compound  symmetry  system  functional  D(E) averaged from about 0.2 eV below to about 0.2 eV above E$_F$ [states/eV per atom]  Fermi velocity averaged over the Fermi surface [10⁵ m/s]  direction-averaged Drude plasma frequency [eV]  (ρλ)_avg over directions [10⁻¹⁶ Ω m²]  E$_{strain}$ [meV/atom]  direction-averaged in-plane stress σ$_{ip}$ (positive for tension) [GPa]
AlB2-type NbB2  P6/mmm  -1% biaxial strain in the (11-20) plane  DFT-PBE  0.345  7.989  8.329  6.255  3.899  -6.473